Ag self-diffusion along the Σ11 (113)[1-10] symmetric tilt grain boundary in fcc Ag; DFT-PBEsol (remark: the same calculation in r2SCAN missed its lab check); formation energy of the Ag vacancy: 0.89 eV; formation energy of the Ag self-interstitial: 2.06 eV